Computed values

4H-SiC in P6$_3$mc, #186, complex of arsenic on the silicon site and vanadium on the silicon site, 4H polytype, charge +1, spin 1/2, on the hexagonal site of Si and the quasi-cubic site of Si, about Cs symmetry, nucleus: Si with 4 C at 1.87 to 1.90 Å, 3.04 Å from the atom with the most spin; HSE (remark: the isotropic part lacks core polarization); ²⁹Si HFC A$_{xx}$ (principal value of smallest magnitude): -36.5 MHz; median-magnitude eigenvalue of A(²⁹Si): -37.0 MHz; largest-magnitude principal value of the ²⁹Si hyperfine tensor: -44.3 MHz